N12 predicts that Pd substituting for Co in PuCo2 (Fd-3m) (1 in 16) (remark: doubtful) has a DOS near E$_F$ (about ±0.4 eV) of 2.376 states/eV per atom, a spin polarization near the Fermi level of 73.84 %, a net magnetic moment of the simulation cell (spin only) of 28.79 μB and a max. atomic spin moment m$_s$ of 5.012 μB. HSE gives Sc$_3$MnN (R$\bar{3}$c) a magnetic moment of 0.94 μB/atom. r2SCANh predicts that Mg$_2$Zn$_4$SeS$_4$Te (Cm) has a calculated E$_g$ of 2.22 eV. GGA-PBEsol predicts that AgFeRh4AlGa (I-4m2) has a mean atomic volume of 13.7 A^3/atom. HSE gives CsKV$_2$N$_4$ (I$\bar{4}$m2) a mean atomic volume of 17.4 A^3/atom. LDA predicts that a (110)-oriented surface of NbRu$_2$RhAl$_2$ (P4mm) (8.6 Å slab) has a DOS near E$_F$ (about ±0.2 eV) of 0.604 states/eV per atom. GGA-PBEsol predicts that InAg$_8$Te$_6$ (P1) (middle pair) has a DOS near E$_F$ (about ±0.4 eV) of 0.294 states/eV per atom. r2SCAN+SOC predicts that a neutral In-on-Sb antisite defect in In$_3$AlAs$_3$Sb (Pm) (32-atom host supercell) has a calculated energy separation between the highest filled and lowest empty states of 0.029 eV. SevenNet-l3i5 (machine-learned potential) gives NaRuPb$_2$O$_6$ (P2$_1$/c) a mean atomic volume of 14.2 A^3/atom. HSE gives a (111)-oriented surface of Cs$_2$NpBr$_6$ (Fm$\bar{3}$m) (12.7 Å slab) a calculated E$_g$ of 3.26 eV. r²SCAN predicts that vanadium-site Sc (site 4 of 4) in vanadium oxydifluoride (P1) (substituted fraction x = 1/12) has a unit-cell edge length a of 5.125 Å, a unit-cell parameter b of 5.145 Å, a lattice constant c of 9.194 Å, an average bond length at the dopant site (6 nearest neighbors) of 2.021 Å and a change in cell volume per atom of 1.304 %. r2SCAN+rVV10 predicts that a 2D form of ScSbSe$_2$Te (Cm) (1-layer slab) (remark: doubtful) has a conduction band minimum below the vacuum level of 4.53 eV. MS0 predicts that Y$_3$Ni$_2$Zn (P4/mmm) has a DOS near E$_F$ (about ±0.2 eV) of 0.708 states/eV per atom. vdW-DF2 gives N-site P in potassium nitride (P6$_3$/mcm) (substituted fraction x = 1/6) a DOS near E$_F$ (about ±0.4 eV) of 0.841 states/eV per atom. r²SCAN predicts that Ge-site Bi in ZnAl$_2$GeN$_4$ (I$\bar{4}$2m) (substituted fraction x = 1/5) has a unit-cell edge length a of 4.491 Å, a lattice constant c of 8.887 Å, an average bond length at the dopant site (4 nearest neighbors) of 2.185 Å and a change in cell volume per atom of 3.200 %. WC predicts that ordered Mg$_{0.4}$Zn$_{0.6}$Se (I$\bar{4}$m2) has an electron effective mass m* of 0.13 m_0.